According to scalar-relativistic Hartree-Fock, a neutral Cl atom interacting with a neutral Ga atom in vacuum (lowest state found, head-on (180° c.m. scattering), c.m. energies) (remark: not checked against measurements) has a r_min(E = 1000 eV) of 0.506 Å and a r_min(E = 3000 eV) of 0.3347 Å.